Simulation summary

## moschelite (HgI) (I4/mmm, No. 139), +1.5% uniaxial strain along [100]
LDA results
electron effective mass: 0.15 electron masses

## hexagonal TiSiC2 (P6_3mc, No. 186), +2.25% shear strain between [1-100] and [0001]
PBEsol results
electron effective mass: 0.36 electron masses

## monoclinic AgSbS2 (C2/c, No. 15), +0.75% uniaxial strain along [001]
PBE results
electron effective mass: 0.61 electron masses

## tetragonal MgSnS2 (P4mm, No. 99)
PW91 results
electron effective mass: 0.36 electron masses

## In2SbF, sheet
PBEsol results
electron effective mass: 0.04 electron masses

## tetragonal Ga2PAs (P-4m2, No. 115), on the lattice of Al2PAs
revTPSS results
electron effective mass: 0.07 electron masses

## triclinic Mg2Zn2S2SeTe (P1, No. 1), -3% biaxial strain in the (001) plane
PBE results
electron effective mass: 0.19 electron masses

## CsCl-type CsAu (Pm-3m), at 4 GPa
GLLB-SC results
electron effective mass: 0.24 electron masses

## monoclinic Li4H3O3I (P2_1/m, No. 11)
PW91 results
electron effective mass: 0.48 electron masses

## orthorhombic AlBN2 (Pmm2, No. 25)
r²SCAN+D3(BJ) results
electron effective mass: 0.47 electron masses

## 6H-SiC (P6_3mc, No. 186)
PBEsol results
electron effective mass: 0.49 electron masses
lab value: electron mass = 0.61 m_e (6H)

## BaSrSb4O12 (P2/m)
PBE results
electron effective mass: 0.42 electron masses

## orthorhombic CaPbZr2O6 (Pmm2, No. 25)
PBE+U results
remark: doubtful
electron effective mass: 0.90 electron masses

## 2H-GaP, +2.4% uniaxial strain along [11-20]
PW91 results
remark: doubtful
electron effective mass: 0.18 electron masses
lab value: GaP (F-43m): electron mass = 0.25 m_e (n-type, cyclotron mass, B along [100], pulsed-field cyclotron resonance)

## tetragonal Sc3InGaN5 (I4mm, No. 107)
LDA results
electron effective mass: 0.26 electron masses

## monoclinic Al8P7As (Cm, No. 8), +1% biaxial strain in the (010) plane
PBEsol results
remark: doubtful
electron effective mass: 0.19 electron masses

## monoclinic AgCu5I6 (Pm, No. 6)
GFN1-xTB (tight binding) results
electron effective mass: 0.19 electron masses

## hexagonal Al2SeS (P-6m2, No. 187)
LDA results
electron effective mass: 0.48 electron masses

## BaPb2As2O8 (P1)
GLLB-SC results
electron effective mass: 0.56 electron masses

## monoclinic SnSi7C8 (Cm, No. 8)
GFN1-xTB (tight binding) results
electron effective mass: 0.60 electron masses

## PbSnPSb (R3m)
r²SCAN+D3(BJ) results
electron effective mass: 0.35 electron masses

## cubic perovskite BaTiO3, -1% uniaxial strain along [001]
PBEsol results
electron effective mass: 0.55 electron masses
lab value: BaTiO3 (P4mm): electron mass = 6.5 m_e (n-type)

## smithsonite (ZnCO3) (R-3c, No. 167), -1.5% biaxial strain in the (10-10) plane
PBEsol results
electron effective mass: 0.68 electron masses

## monoclinic Sn4Se5S3 (Cm, No. 8), -2% biaxial strain in the (010) plane
PBEsol results
electron effective mass: 0.35 electron masses